With HISS, we obtain for a neutral missing sulfur atom (site 2 of 2) in a sheet of Pt3TeS4Se (36-atom cell) a calculated largest spacing between adjacent energy levels near the Fermi level of 1.507 eV and a calculated HOMO-LUMO energy gap ΔE_HL of 1.507 eV.

With HSE, we obtain for a neutral missing hydrogen atom (site 1 of 4) in monoclinic Cs2NH5 in Cm (32-atom cell) a calculated largest spacing between adjacent energy levels near the Fermi level of 2.577 eV, a calculated HOMO-LUMO energy gap ΔE_HL of 0.908 eV, a M_tot per cell of 1 μ_B and a maximum local spin moment of 0.028 μ_B.